Computed values

Formula  Case  Functional  Remark  Result
α-cristobalite SiO2(101) with 4.9 single silanols per nm²  O atom (in C5H15N2O3Sn; bonded to 2 O) of the adsorbed product of the step O-SnMe(NMe2)2* + O3 → O-Sn(NMe2)2(OOOMe)* (earlier: SnMe(NMe2)3 binds at O-H and loses NMe2 as HNMe2), coverage 0.61 per nm²  PBEsol ΔSCF on r2SCAN+rVV10 geometries  its lab check passed, but had no case like this; the product may have lower forms; less sure, as electrons probably drifted into a level that the hole pulls down  E_B(O 1s) (adsorbate-free surface E_vac = 0, calibrated to one experimental line) 540.67 eV; ΔBE(O 1s) vs. the substrate peak 2.73 eV
Cl-terminated Si(111) (one Cl per top-layer Si atom)  O atom (bonded to 2 Si of the surface; one of 2 alike) of reacted RuO4 (split into ClO2Ru (with Cl from the slab, on Si) and 2 × O (on Si)), θ = 0.87 nm⁻²  r2SCAN ΔSCF on r2SCAN+rVV10 geometries  its lab check passed, but had no case like this; other products may be lower  E_B(O 1s) (adsorbate-free surface E_vac = 0, calibrated to one experimental line) 536.69 eV